compound  symmetry  case  method  remark  calculated energy gap [eV]
Pt2SeS  Fmmm  -2.25% uniaxial strain along [100]  LDA  doubtful: the gap is so narrow that the bands may be crossed or inverted  0.10